Computed values

Task: estimate the HSE06 on r2SCAN geometries result for an O atom (bonded to 1 In, 1 Ga and 1 Zn; 3.92 Å from the defect) at interstitial H (charge +1; as a hydroxyl; nearest metals Zn at 2.4 Å, In at 2.5 Å, In at 2.7 Å, In at 2.7 Å and Zn at 3.6 Å) in amorphous InGaZnO4 with a low mass density of 5.24 g cm⁻³ (remark: such values missed their lab check; a learned potential made the glass).
Answer: oxygen-17 quadrupolar coupling C_Q 5.02 MHz